InGaZnO4 in a low-density amorphous state at 5.24 g/cm³, O atom (neighbours Zn at 1.90 Å (which has 4 O), In at 2.08 Å (4 O), Zn at 2.16 Å (4 O), In at 2.23 Å (5 O); 3.98 Å from the defect) at an O vacancy (charge +2; the missing O was bonded to 3 In and 1 Zn; nearest metals In at 2.4 Å, In at 2.6 Å, Zn at 2.8 Å, In at 3.2 Å and Zn at 3.3 Å), 1 eV broadening, energy scale calibrated to ZnO's measured peak by r²SCAN with a full core hole (remark: such values missed their lab check; a learned potential made the glass; includes a lasting rearrangement of the glass) => rising-edge energy at 0.25 Mb in the O K-edge absorption spectrum 531.51 eV, center of gravity of the O K-edge absorption from 528 to 548 eV 538.26 eV, energy of the 1st of 3 peaks in the oxygen K-edge X-ray absorption spectrum 533.5 eV, energy of the 2nd of 3 peaks in the O K-edge XANES 537.1 eV, energy of the 3rd of 3 peaks in the O K-edge XAS spectrum 544.3 eV